We ran harmonic free energies on RPBE//rev-vdW-DF2 on an adlayer of atomic I on Si-terminated Mo5Si3(110) (1.01 nm² cell) (remark: not checked against measurements; rough, and ignores reactions) and found that its equilibrium coverage (200 °C, under 10 Pa of I2) is 6.0 per nm², its equilibrium coverage (300 °C, under 10 Pa of I2) is 5.0 per nm² and its equilibrium coverage (400 °C, under 10 Pa of I2) is 3.0 per nm².
When an adlayer of atomic I on Sc/Si-terminated ScSi(010) (axes c < a < b) (1.16 nm² cell) is calculated with harmonic free energies on optB88-vdW//rev-vdW-DF2 (remark: not checked against measurements; rough, and ignores reactions), the equilibrium coverage (200 °C, under 10 Pa of I2) is 6.9 per nm², the equilibrium coverage (300 °C, under 10 Pa of I2) is 6.9 per nm² and the equilibrium coverage (400 °C, under 10 Pa of I2) is 6.9 per nm².